Calculated properties

Calculations on SrAt$_{2}$ (P-3m1) with r2SCAN+rVV10 yield a splitting of the top two valence bands of 0.20 eV.

With r2SCAN+rVV10, we obtain for La$_{2}$HgI$_{6}$ (P-31m) a splitting of the top two valence bands of 1.54 eV.